According to r2SCAN+D3(BJ), tetragonal calcium hydride bromide [P4/nmm, #129] (remark: without LO-TO splitting) has a highest phonon wavenumber at q = 0 (without LO–TO splitting) of 1049 cm^-1. At the PBE level, orthorhombic PtPdSi2 [Pmc2_1, #26] (+3% shear strain between [010] and [100]) shows an average nearest-neighbor distance of 2.441 Å, a shortest Si–X distance (X in the first shell) of 2.428 Å and a distance from Si to its farthest first-shell neighbor of 2.904 Å. According to PBE+U, monoclinic LiMn3O4 [C2/m, #12] has a V/N of 10.5 Å^3/atom. At the PBE level, B20-type manganese monogermanide (remark: doubtful) shows a density of states N(E) averaged over approximately EF ± 0.2 eV of 0.459 states/eV per atom and a DOS spin polarization near EF of -26.59 %. According to PW91, monoclinic NbMo3As4 [Pm, #6] has a density of states N(E) averaged over approximately EF ± 0.2 eV of 0.575 states/eV per atom. According to revTPSS, tetragonal IrPtAl2 [P4/mmm, #123] (+3% biaxial strain in the (001) plane, other dimensions held) has a density of states N(E) averaged over approximately EF ± 0.2 eV of 0.272 states/eV per atom and an avg. Fermi velocity vF of 7.693 10⁵ m/s. According to LDA, trigonal Ba2LaFe3O9 [P-3m1, #164] (at 10 GPa) has a density of states N(E) averaged over approximately EF ± 0.4 eV of 0.343 states/eV per atom, a DOS spin polarization near EF of -47.90 % and a largest local spin magnetic moment μ_spin of 2.492 μ_B. According to RPBE, rhombohedral AlRhCo2 [R-3m, #166] has a density of states N(E) averaged over approximately EF ± 0.2 eV of 1.185 states/eV per atom, an avg. Fermi velocity vF of 2.440 10⁵ m/s, a DOS spin polarization near EF of -31.64 % and a largest local spin magnetic moment μ_spin of 1.222 μ_B. According to SevenNet-l3i5 (machine-learned potential), monoclinic CoNiO2 [P2/m, #10] (+1.2% biaxial strain in the (001) plane) (remark: doubtful: it relaxed to a cell whose proportions differ from the given one's by over 8%) has a V/N of 9.8 Å^3/atom. According to PBEsol, a sheet of W2SSe3 (+2% uniaxial strain in its plane, at right angles to a shortest lattice vector) has a CBM effective mass of 0.30 mₑ. According to PBE, tetragonal Ba2CrNiO6 [P4/mmm, #123] has a net magnetization of 0.14 μB per atom. According to EAM (force field), 4H-silver (started as P63/mmc) has an E − E(R-3m) of -0.06 meV atom⁻¹.